Simulation summary

* film of cubic ScS(100) on tetragonal CuAl2(101), fit 2: r2SCAN+rVV10 interface separation energy 1.19 J m⁻², shortest distance across the interface 2.52 Å, contact potential difference Φ(ScS) − Φ(CuAl2) -1.99 eV
* film of cubic BaS(100) on tetragonal BiOF(001): r2SCAN+rVV10 interface separation energy 0.505 J m⁻², shortest distance across the interface 2.61 Å, interfacial dipole -0.169 eV
* I4/mcm Ta2Si(101) on Fm-3m CaO(100): r2SCAN+rVV10 (remark: this method failed a lab check: work of separation) interface separation energy 1.16 J m⁻²
* film of monoclinic LaNbO4(010) on monoclinic YNbO4(010): r2SCAN+rVV10 interface separation energy 1.79 J m⁻², shortest distance across the interface 2.38 Å, interfacial dipole -0.527 eV
* film of W(111) (Im-3m) on cubic Rb2Te(111): r2SCAN+rVV10 (remark: this method failed a lab check: work of separation) interface separation energy 0.671 J m⁻²
* film of tetragonal IrO2(101) on tetragonal TiH2(101), fit 2: r2SCAN+rVV10 interface separation energy 3.95 J m⁻², shortest distance across the interface 1.66 Å, contact potential difference Φ(IrO2) − Φ(TiH2) 1.22 eV
* film of orthorhombic Ag3Sn(100) on hexagonal AlN(10-10): r2SCAN+rVV10 (remark: this method failed a lab check: work of separation) interface separation energy 1.58 J m⁻²
* film of trigonal Er2O2Se(0001) on cubic CaF2(111): r2SCAN+rVV10 interface separation energy 1.80 J m⁻², shortest distance across the interface 2.23 Å, interfacial dipole 0.193 eV
* I41md TaP(103) on Ia-3 In2O3(110): r2SCAN+rVV10 (remark: this method failed a lab check: work of separation) interface separation energy 1.49 J m⁻²
* film of hexagonal YCu5(0001) on rhombohedral InF3(0001): r2SCAN+rVV10 (remark: this method failed a lab check: work of separation) interface separation energy 1.82 J m⁻²
* film of cubic BaSe(100) on tetragonal ScVO4(110): r2SCAN+rVV10 interface separation energy 0.392 J m⁻², shortest distance across the interface 2.75 Å, interfacial dipole -0.592 eV
* film of cubic Li2O(111) on hexagonal K3P(0001): r2SCAN+rVV10 interface separation energy 0.314 J m⁻², shortest distance across the interface 2.55 Å, interfacial dipole 0.0589 eV
* Ni(001) on BeAl2O4(100) (olivine structure): r2SCAN+rVV10 (remark: this method failed a lab check: a work of adhesion's change between two substrates) work of interfacial separation per unit area 1.95 J m⁻², adhesion energy W_ad (capped at twice the metal's surface energy) 1.95 J m⁻², angle of contact 109 deg
* P42/mnm RuO2(110) on Cmcm CaAg(010): r2SCAN+rVV10 interface separation energy 3.20 J m⁻², shortest distance across the interface 2.16 Å, contact potential difference Φ(RuO2) − Φ(CaAg) 2.74 eV
* film of rhombohedral MoB2(01-12) on hexagonal InN(10-10): r2SCAN+rVV10 (remark: this method failed a lab check: work of separation) interface separation energy 3.08 J m⁻²
* film of cubic LiBr(110) on cubic Mg2Sn(110): r2SCAN+rVV10 interface separation energy 0.413 J m⁻², shortest distance across the interface 2.65 Å, interfacial dipole -1.04 eV